r2SCAN run on La5CAs3 (P63/mcm), no spin finished: heat of formation = -1.2 eV/atom